{"formula": "clean Ru(0001)", "case": "surface Ru atom (bonded to 9 Ru, and to Cl and Ti of the adsorbate; 0.1 Å above the adsorbate-free surface's top heavy atom) beside the adsorbed product of the step TiCl2* → TiCl* + Cl* (earlier: TiCl4 dissociates at its bond to Cl, then the fragment gives Cl to the face), coverage 0.99 per nm²", "xc": "PBEsol ΔSCF on r²SCAN+rVV10 geometries", "remark": "its lab check passed, but had no case like this; the product may have lower forms", "Ru 3d5/2 core-level binding energy relative to E_F (calibrated against one experimental peak) [eV]": 279.77, "Ru 3d5/2 binding energy shift relative to the substrate peak [eV]": -0.23}
{"formula": "bare RuAl(110)", "case": "surface Ru atom (bonded to 6 Al and 4 Ru, and to O of the adsorbate; level with the adsorbate-free surface's top heavy atom) beside reacted Si(OEt)4 (split into C6H15O3Si (on Al and Ru) and C2H5O (on Al and Ru)), coverage 1.00 per nm²", "xc": "PBEsol ΔSCF on r²SCAN+rVV10 geometries", "remark": "its lab check passed, but had no case like this; its calibration, in a metal, may not carry over; other products may be lower", "Ru 3d5/2 core-level binding energy relative to E_F (calibrated against one experimental peak) [eV]": 278.77}